First-principles data

With LC-ωPBE, we obtain for a Si dangling bond (backed by three Si, a centre of the Pb family) near the interface of SiO₂ on (110)-oriented Si (0.9 Å into the Si from interface 1, total charge 0, reaction: Si• + NH3 → Si-NH2 + H) (remark: one path at one site in one model; the bonds that change differ from those named; the released atom ends up bonded, not free; the products have a lower arrangement; not checked against measurements) a relative energy of the final state (zero: separated neutral dangling bond and NH₃ gas molecule) of 0.61 eV.